Computed values

Crystal  Space group  System  Theory  Remark  Result
amorphous Ga-Zn mixed oxide with a molar Ga-to-Zn ratio of 1:1  -  O atom (bonded to 3 Zn; 2.57 Å from the defect) at interstitial H (charge -1; as H on metal; nearest metals Zn at 1.7 Å, Zn at 1.9 Å, Zn at 2.3 Å, Zn at 2.8 Å and Zn at 3.0 Å)  r²SCAN  such values missed their lab check; a learned potential made the glass; usually not the lowest form at this charge; includes a lasting rearrangement of the glass  oxygen-17 quadrupolar coupling C_Q 4.06 MHz; η_Q 0.58
amorphous InGaZnO4 of low density (5.24 g/cm³)  -  Ga atom (bonded to 4 O; 3.06 Å from the defect) at interstitial H (charge -1; as H on metal; nearest metals In at 1.9 Å, In at 2.1 Å, Ga at 3.1 Å, Ga at 3.1 Å and Zn at 3.4 Å)  r²SCAN  not checked against measurements; a learned potential made the glass; usually not the lowest form at this charge; without the cell's charged background, about 0.2 eV higher per unit of positive charge; with the core hole its sign may differ  initial-state chemical shift of the Ga 1s binding energy from its mean in the defect-free film 0.08 eV; Ga 1s BE shift (initial state only, same atom, defective minus pristine) 0.04 eV
gas-phase reaction Pd(hfac)2 + HF → PdF(hfac) + Hhfac  -  hfac: hexafluoroacetylacetonato  ωB97M(2)//PBE0-D3(BJ)  not checked against measurements  reaction enthalpy at 298 K 188.0 kJ/mol
gaseous ZrMeF2⁺  -  singlet, cation of: difluoro(methyl)zirconium  ωB97X-D3(BJ)  -  Zr–C separation 2.126 Å; Zr–F interatomic distance (central atom to ligand) 1.847 Å; angle C-Zr-F 105 °; F–Zr–F angle 112 °
Hf on Zr's site in free-standing monolayer 1T-ZrSe2  -  -  rev-vdW-DF2  not checked against measurements  formation energy when neutral (from hcp Hf and hcp Zr) 0.07 eV
gaseous (SiMeCl2)2  -  name: 1,1,2,2-tetrachloro-1,2-dimethyldisilane  PBE0-D3(BJ)//ωB97X-D3(BJ)  not checked against measurements  vertical detachment energy of the anion 2.08 eV
glassy Ta2O5  -  one He atom  transition-state theory on PBE0-D3(BJ) on r2SCAN+rVV10 geometries  not checked against measurements; a learned potential made the glass; uncertain by an order of magnitude or more; a real film may be far more permeable; in some cells the barrier is only a lower bound for its path  5-cell median of log₁₀ permeability at 25 °C in the dilute limit, with permeability in mol·m/(m²·s·Pa) -26.9; 5-cell median of log₁₀ permeability at 200 °C in the dilute limit, with permeability in mol·m/(m²·s·Pa) -21.9; 5-cell median of log₁₀ permeability at 400 °C in the dilute limit, with permeability in mol·m/(m²·s·Pa) -19.4
tungstenite (tungsten(IV) sulfide)  P63/mmc, no. 194  H at an interstitial site, 2H polytype, at the measured lattice, charge +1, atom: S with 3 W at 2.40 to 2.44 Å, 2.4 Å from the defect  PBEsol ΔSCF on r2SCAN geometries  such values missed their lab check, which had only other elements  E_B(S 2p) − E_B(S 2p, perfect crystal) 0.52 eV
substrate-free HfO2 film with a thickness of 6 cation layers, cut parallel to the (101) plane of the polar Pca21 crystal  -  polar axis along c, 3 H2O adsorbed on each surface and 1 H⁺ transferred from the positive to the negative surface per 36 Å² cell  one-shot HSE06 on r2SCAN+rVV10 orbitals and geometries  not checked against measurements; sensitive to the arrangement of H  Δ(E_vac − E_VBM) relative to the bare film (bulk VBM, mean of the two faces) -1.26 eV
amorphous oxide with a metal composition of In:Ga:Zn = 2:3:1  -  Ga atom (neighbours O at 1.86, 1.87 and 1.93 Å; nearest metal Ga at 3.04 Å; 1.7 Å from the defect) with the most spin in its sphere at an O vacancy (charge +1; the missing O was bonded to 1 In and 2 Ga; nearest metals Ga at 1.7 Å, In at 2.1 Å, Ga at 2.6 Å, Ga at 2.6 Å and Ga at 3.4 Å)  r²SCAN  a learned potential made the glass; this form is never the stable one in HSE06  site-projected s spin magnetisation (PAW sphere) 0.130 electrons; l = 1 projected spin population in the atom's PAW augmentation sphere 0.109 electrons; on-site d spin population (PAW sphere) 0.006 electrons
gas-phase silylation reaction SiCl(CH3)3 + Si2H6 → CH3Si(CH3)2SiH3 + SiH3Cl  -  -  transition-state theory with Eckart tunneling on ωB97M-V//ωB97X-D3(BJ)  not checked against measurements  common logarithm of the high-pressure limiting rate coefficient in cm³ molecule⁻¹ s⁻¹ at 100 °C -51.9; common logarithm of the high-pressure limiting rate coefficient in cm³ molecule⁻¹ s⁻¹ at 200 °C -44.1; common logarithm of the high-pressure limiting rate coefficient in cm³ molecule⁻¹ s⁻¹ at 300 °C -38.9; common logarithm of the high-pressure limiting rate coefficient in cm³ molecule⁻¹ s⁻¹ at 400 °C -35.3
orthorhombic PdNiTe  Pnma, no. 62  r²SCAN geometry, b < c < a setting  r2SCAN + SOC + Boltzmann transport with a constant mean free path  the same calculation in r2SCAN missed its lab check  low-field Hall coefficient R_0 for H ∥ a at T = 295 K -2.59 ×10⁻¹⁰ m³/C; ordinary low-field Hall coefficient R_H for B ∥ b at 295 K (negative for electrons) -4.39 ×10⁻¹⁰ m³/C; low-field ordinary Hall coefficient R_H at 295 K for B ∥ c 0.936 ×10⁻¹⁰ m³/C; directionally averaged low-field Hall coefficient R_0 at T = 295 K -2.01 ×10⁻¹⁰ m³/C
short-circuited TaC(111)/Hf0.5Zr0.5O2(001)/TaC(111) capacitor with a polar Pca2_1 film and C-terminated electrodes  -  8 cation planes thick, ordered alloy, rock-salt TaC strained to fit the film, single domain, polarization counted from cubic fluorite, at the interface that the polarization points away from  r2SCAN+rVV10  not checked against measurements; an electrode reconstructed; an interface reacted  distance between the film's outermost cation plane and the first electrode plane 1.99 Å; buckling Δz of the first electrode plane 0.87 Å; QTAIM charge per unit area on the closer half of the electrode 2.34 e/nm²; mean O Bader charge (outermost O sites of the film) -1.25 e; maximum O–cation rumpling at the film's termination (positive for O outward) 2.47 Å
gaseous Ru(MeCp)  -  name: (methylcyclopentadienyl)ruthenium  CCSD(T)//ωB97X-D3(BJ)  not checked against measurements; a ground state's spin is unsure  EA_adiab 0.63 eV; vertical detachment energy of the anion 0.61 eV
clean copper (111) surface  -  reaction [C5H7O2]* + HfCp2Cl2 → Cl* + [C5H7O2]Hf(C5H5)2Cl* (HfCp2Cl2 = dichlorobis(cyclopentadienyl)hafnium) at a full inhibitor layer of acetylacetone (enol) (bound by Hacac → C5H7O2* + ½ H2; 2.7 per nm²), cell footprint 1.48 nm², gas pressure set to 10 Pa  transition-state theory on r2SCAN+rVV10  not checked against measurements; a higher saddle may lie on the way; an unconfirmed saddle; with estimated vibrations  E_a(from adsorbed state, 250 °C) in the Arrhenius rate law 0.80 eV; log10 of the prefactor of the reaction from the adsorbed state in s⁻¹ at 250 °C 12.6; log10 of the first-order rate constant for reaction of the adsorbed species, in s⁻¹, at 250 °C 4.9; log10(forward TOF / s⁻¹) at 250 °C, without the back reaction -1.7
gaseous SnF(OH)2  -  name: fluorodihydroxotin  ωB97M-V without VV10//ωB97X-D3(BJ)  not checked against measurements  static isotropic electronic polarizability α_iso 7.32 Å³
W_5 supported on β-Si3N4 (10-10) with 4.5 NH2 per nm² and 4.5 NH per nm²  -  -  r2SCAN+rVV10  this method missed its lab check; reactions weren't searched for, so a lower one may exist  ΔE (surface-bond-breaking vs lowest-energy intact configuration) -1.60 eV
polar o-ZrO2 with 6.25% of the cations replaced by Lu and 1.56% of the O sites left vacant as compensation  -  (001)-oriented film at -2% biaxial strain, single Zr30Lu2O63 special quasirandom structure  r2SCAN+rVV10  -  average volume per cation 33.24 Å³; ⟨δ_polar⟩ of the anions from fluorite sites 0.285 Å; half the trace of the in-plane stress tensor (tensile positive) -9.5 GPa
rhombohedral Ni9Ti2Zr  R-3m, no. 166  r2SCAN-relaxed structure  r2SCAN + Boltzmann transport with a constant mean free path  this method missed its lab check; the mean Hall coefficient's sign depends on the scattering that is assumed; the bands' parts of the mean Hall coefficient nearly cancel, so unequal scattering could change even its sign; so anisotropic that a polycrystal's value can lie far from the mean  low-field Hall coefficient R_0 for H ∥ a at T = 295 K -15.7 ×10⁻¹⁰ m³/C; low-field ordinary Hall coefficient R_H at 295 K for B ∥ c 21.9 ×10⁻¹⁰ m³/C; directionally averaged low-field Hall coefficient R_0 at T = 295 K -3.15 ×10⁻¹⁰ m³/C
Zn at the coincidence interface of Cu(111) with two sheets of graphene  -  0.66 nm² per solute atom, 12:13 coincidence of surface unit cells, 16.1° in-plane rotation, strain in graphene of -1.5% and -1.5%  rev-vdW-DF2  the same calculation in r2SCAN missed its lab check; an idealized interface, with no sites tried inside the graphene  Rice-Wang strengthening energy per solute atom (positive = strengthening, negative = embrittling), solute remaining on the Cu surface -0.04 eV
alpha-quartz silicon(IV) oxide  P3221, no. 154  O-site N, charge +1, C1 symmetry, local vibrational mode: the only one, an asymmetric Si-N-Si stretch, in a phonon gap  HSE06 at r2SCAN's lattice  its lab check passed, but had no case like this; may lie within the host's longitudinal optical band  harmonic frequency 874 1/cm
bare Pt(111)  -  one impact of a neutral 6.8 eV Xe atom, incident at 45° from the normal, on a line that passes 1.53 Å from Pt at the top and 1.54 Å from Pt at the top, slab at 0 K, depths below the host's highest atom, negative above it  r2SCAN molecular dynamics  one trajectory, not a mean  ΔE_pot at 1.3 fs -0.06 eV; ΔE_pot at 24 fs -0.10 eV; ΔE_pot at 44.4 fs -0.11 eV; ΔE_pot at 64.9 fs -0.01 eV; ΔE_pot at 85.6 fs 0.38 eV; ΔE_pot at 107.6 fs 1.77 eV
amorphous oxide with a metal composition of In:Ga:Zn = 5:1:6  -  Ga atom (neighbours O at 1.79, 1.84, 1.85 and 1.90 Å; nearest metal Zn at 2.79 Å), no defects, quench #2  HSE06 ΔSCF on r2SCAN geometries  not checked against measurements; a learned potential made the glass  ΔE_B(Ga 2p) with respect to the pristine-film Ga average -0.14 eV
NBN adsorbed on Mo(321)  -  -  r2SCAN+rVV10//rev-vdW-DF2  the same calculation in rev-vdW-DF2 missed its lab check  ΔE_f (vs. NH3(g), BH3(g), H2(g)) -3.59 eV
4H polytype of SiC (P6₃mc) in which tin occupies 1.56% of the silicon sites (7.6×10²⁰ dopants per cm³)  -  charge-neutral periodic doping, hexagonal site bonded to 4 carbon atoms, cell fixed to the undoped r2SCAN lattice, dopant site symmetry 3m, no spin-orbit interaction  LAK on r2SCAN geometries  the same calculation in HSE06 missed its lab check; another form is close in energy, and other methods may prefer it  calculated change in E_g with doping (host-like valence edge to host-like conduction edge) -0.012 eV
5-atom Mo cluster on the bare α-MoO3(010) surface  -  most stable configuration found, no reaction with the surface  rev-vdW-DF2  the same calculation in r2SCAN+rVV10 missed its lab check; an atom lies within the surface; a larger cell may hold a lower, longer shape  E_b = [n E_adatom/slab − E_cluster/slab − (n − 1) E_slab]/n 0.35 eV; detachment energy of one atom to an isolated adatom 0.33 eV; energy per atom relative to the bulk metal 0.98 eV; energy released per atom on forming the adsorbed cluster from free gas-phase atoms (positive if exothermic) 5.78 eV; fragmentation energy into adsorbed clusters of 3 and 2 atoms -0.65 eV
near-interface oxygen vacancy in a-Al2O3/a-InGaZn4O7  -  mixed Al/Ga/Zn coordination (1/2/1), 1.0 Å inside a-InGaZn4O7 from interface 1  HSE06  one site in one model; a metastable level; the glass itself may hold the carrier; not converged with the cell's size; this method missed its lab check; includes rebonding  optical (vertical) transition level ε_opt(0→+1) with respect to the valence band maximum of amorphous InGaZn4O7 0.24 eV; E(q = +1, geometry of q = 0) − E(q = +1, relaxed geometry) 1.63 eV; ΔQ = (Σ m_i ΔR_i²)^½ between charge states +1 and 0 30.5 amu^½ Å
antiparallel bilayer of MoSe2 in AbA AcA stacking  -  stacking listed bottom to top, anions in uppercase  r2SCAN+rVV10  not checked against measurements  total energy referenced to the AbA BaB-stacked structure 73.02 meV per unit cell; interlayer distance between facing atomic planes 3.848 Å
cubic zinc-blende AlN with 8.33% of the cations substituted by B  -  fully relaxed Al44B4N48 supercell, one special quasi-random structure  r2SCAN+rVV10  -  average volume per cation 19.96 Å³
reaction CH2C(a) → CHC(a) + H(a) on Al-terminated γ-TiAl(110)  -  -  harmonic transition-state theory on rev-vdW-DF2  this method missed its lab check on barriers  log10 of the forward rate constant in s⁻¹ at 200 °C 7.4; log10 of the forward rate constant in s⁻¹ at 300 °C 8.3; log10 of the forward rate constant in s⁻¹ at 400 °C 8.9; common logarithm of the rate constant of the back reaction in s⁻¹ per site, at 300 °C and unit coverages 3.6
an O vacancy with added H near the interface of amorphous Al2O3 on amorphous InGa3Zn2O8  -  2.0 Å into the amorphous Al2O3 from interface 1  HSE06  one site in one model; includes a wider rearrangement of the stack; an unsure charge correction; a lower structure may be missing; the passivant doesn't stay bonded at the defect; not checked against measurements  energy released on binding a free H atom, with the Fermi level at the valence-band maximum of amorphous InGa3Zn2O8 6.40 eV; energy gain on capture of a free H atom (positive if bound), Fermi level at the centre of the a-InGa3Zn2O8 gap 4.96 eV; energy required to remove the H atom to a free atom, with the Fermi level at the CBM of amorphous InGa3Zn2O8 3.53 eV
isolated S⁰–Rh⁰ atom pair  -  lowest-energy state found, with respect to the isolated atoms  scalar-relativistic LDA  not checked against measurements  pair interaction energy at an interatomic distance of 2 Å -5.572 eV